Calculated properties

- Ge(110)/Ni3Ge interface: r²SCAN with HSE06 band edges Schottky barrier to the conduction band 0.61 eV, Schottky barrier to the valence band 0.04 eV
- amorphous Ta0.6Dy0.4O2.1 on GaN: r²SCAN with hybrid band edges (remark: a learned potential made the glass; this method failed a lab check: barrier for electrons; 4f levels left out) conduction band discontinuity (Ta0.6Dy0.4O2.1 minus GaN) 1.607 eV
- AlGaAs2(001)/HfRh interface: r²SCAN with HSE06 band edges (remark: this method failed its lab check) Schottky barrier to the conduction band 0.82 eV, Schottky barrier to the valence band 0.92 eV
- ZnTe(001)/ZrB12 interface: r²SCAN with HSE06 band edges (remark: this method failed its lab check) Schottky barrier to the conduction band 0.87 eV, Schottky barrier to the valence band 1.09 eV